Calculated properties

CuAgHgI4 (I-4)
functional: r2SCAN+D3(BJ)
mh* (harmonic average over directions): 0.567 m0
highest zone-center phonon frequency of the computed cell: 147.3 cm⁻¹
alloy formation enthalpy from the I-42m parent compounds Ag2HgI4 and Cu2HgI4: -1.973 meV atom⁻¹

Na2YBiTe2Se2 (P2/m)
functional: r2SCAN+D3(BJ)-ATM
mh* (harmonic average over directions): 0.576 m0
alloy formation enthalpy from the P2/m parent compounds Na2YBiSe4 and Na2YBiTe4: 19.34 meV atom⁻¹